formula; space group; functional; result
Pd9Ti2Zr; P4/mmm; r2SCAN; "mean net atomic charge of Zr from Bader analysis 1.81 e; mean net atomic charge of Ti from Bader analysis 1.57 e; mean net atomic charge of Pd from Bader analysis -0.55 e"
Ca3Cu2Ga2; Pbcm; r2SCAN; "mean net atomic charge of Ca from Bader analysis 1.32 e; mean net atomic charge of Cu from Bader analysis -0.82 e; mean net atomic charge of Ga from Bader analysis -1.16 e"
LaMg8Al4; I4/mmm; r2SCAN; "mean net atomic charge of La from Bader analysis 1.09 e; mean net atomic charge of Al from Bader analysis -2.52 e"
Al4Ca3Zn; Pmmn; r2SCAN; "mean net atomic charge of Ca from Bader analysis 1.34 e; mean net atomic charge of Zn from Bader analysis -1.70 e; mean net atomic charge of Al from Bader analysis -0.58 e"
NiPt(NH3)4(C2O4)2·4H2O; I222; r2SCAN+U+rVV10; "mean net atomic charge of N from Bader analysis -1.12 e; mean net atomic charge of H from Bader analysis 0.53 e; mean net atomic charge of Ni from Bader analysis 1.40 e; mean net atomic charge of Pt from Bader analysis 0.71 e; mean net atomic charge of C from Bader analysis 1.74 e; mean net atomic charge of O from Bader analysis -1.27 e"
Na3Sc2Se6Y; C2/m; r2SCAN; "mean net atomic charge of Na from Bader analysis 0.86 e; mean net atomic charge of Y from Bader analysis 1.97 e; mean net atomic charge of Sc from Bader analysis 1.83 e; mean net atomic charge of Se from Bader analysis -1.37 e"
As2CaCuSr; Cmc2_1; r2SCAN; "mean net atomic charge of Sr from Bader analysis 1.42 e; mean net atomic charge of Ca from Bader analysis 1.39 e; mean net atomic charge of Cu from Bader analysis 0.04 e; mean net atomic charge of As from Bader analysis -1.42 e"
BaGaSnZn2; I4mm; r2SCAN; "mean net atomic charge of Ba from Bader analysis 1.22 e; mean net atomic charge of Zn from Bader analysis -0.09 e; mean net atomic charge of Ga from Bader analysis -0.40 e; mean net atomic charge of Sn from Bader analysis -0.64 e"
CdS5Sr2U; Cmc2_1; r2SCAN+rVV10; "mean net atomic charge of Sr from Bader analysis 1.55 e; mean net atomic charge of Cd from Bader analysis 0.87 e; mean net atomic charge of U from Bader analysis 2.09 e; mean net atomic charge of S from Bader analysis -1.21 e"
Nb3Pt2V3; Pmm2; r2SCAN; "mean net atomic charge of Nb from Bader analysis 0.74 e; mean net atomic charge of V from Bader analysis 0.73 e; mean net atomic charge of Pt from Bader analysis -2.20 e"
Sr2AcNbO6; P21/c; r2SCAN; "mean net atomic charge of Sr from Bader analysis 1.61 e; mean net atomic charge of Ac from Bader analysis 2.23 e; mean net atomic charge of Nb from Bader analysis 2.87 e; mean net atomic charge of O from Bader analysis -1.39 e"
FH3KO4P; P2_1/c; r2SCAN; "mean net atomic charge of K from Bader analysis 0.91 e; mean net atomic charge of H from Bader analysis 0.68 e; mean net atomic charge of P from Bader analysis 3.87 e; mean net atomic charge of O from Bader analysis -1.51 e; mean net atomic charge of F from Bader analysis -0.80 e"
Rh2TaZn; I4/mmm; r2SCAN; "mean net atomic charge of Ta from Bader analysis 1.51 e; mean net atomic charge of Rh from Bader analysis -0.91 e; mean net atomic charge of Zn from Bader analysis 0.31 e"
Ba2La2Cu2Ti2O11; P4/mmm; r2SCAN+U; "mean net atomic charge of Ba from Bader analysis 1.59 e; mean net atomic charge of La from Bader analysis 2.15 e; mean net atomic charge of Cu from Bader analysis 1.10 e; mean net atomic charge of Ti from Bader analysis 2.36 e; mean net atomic charge of O from Bader analysis -1.31 e"
Cl5Rb7Te; Cmcm; r2SCAN+rVV10; "mean net atomic charge of Rb from Bader analysis 0.83 e; mean net atomic charge of Te from Bader analysis -1.49 e; mean net atomic charge of Cl from Bader analysis -0.86 e"
Ag2Br8NbRb; P-1; r2SCAN+rVV10; "mean net atomic charge of Rb from Bader analysis 0.87 e; mean net atomic charge of Ag from Bader analysis 0.51 e; mean net atomic charge of Nb from Bader analysis 2.13 e; mean net atomic charge of Br from Bader analysis -0.50 e"
AgCu4Hf; F-43m; r2SCAN; "mean net atomic charge of Hf from Bader analysis 1.71 e; mean net atomic charge of Cu from Bader analysis -0.32 e; mean net atomic charge of Ag from Bader analysis -0.42 e"
AuCuGa2S4; I-4; r2SCAN; "mean net atomic charge of Cu from Bader analysis 0.55 e; mean net atomic charge of Au from Bader analysis 0.17 e; mean net atomic charge of Ga from Bader analysis 1.31 e; mean net atomic charge of S from Bader analysis -0.83 e"
GePtSn; F-43m; r2SCAN; "mean net atomic charge of Pt from Bader analysis -1.15 e; mean net atomic charge of Sn from Bader analysis 0.84 e; mean net atomic charge of Ge from Bader analysis 0.31 e"
Au2Ti4Zn5; P2/m; r2SCAN; "mean net atomic charge of Ti from Bader analysis 1.12 e; mean net atomic charge of Au from Bader analysis -1.15 e; mean net atomic charge of Zn from Bader analysis -0.44 e"
Br5SnTl; C2/c; r2SCAN+rVV10; "mean net atomic charge of Tl from Bader analysis 0.73 e; mean net atomic charge of Sn from Bader analysis 1.78 e; mean net atomic charge of Br from Bader analysis -0.50 e"
LaCoIrSn2; P4/nmm; r2SCAN; "mean net atomic charge of La from Bader analysis 1.57 e; mean net atomic charge of Co from Bader analysis -0.56 e; mean net atomic charge of Ir from Bader analysis -1.03 e; mean net atomic charge of Sn from Bader analysis 0.01 e"
KTl3Th2Te6; C2/m; r2SCAN+rVV10; "mean net atomic charge of K from Bader analysis 0.77 e; mean net atomic charge of Tl from Bader analysis 0.49 e; mean net atomic charge of Th from Bader analysis 2.02 e; mean net atomic charge of Te from Bader analysis -1.05 e"
TaMnGaC; P63mc; r2SCAN; "mean net atomic charge of Ta from Bader analysis 1.39 e; mean net atomic charge of Mn from Bader analysis 0.88 e; mean net atomic charge of Ga from Bader analysis -0.49 e; mean net atomic charge of C from Bader analysis -1.77 e"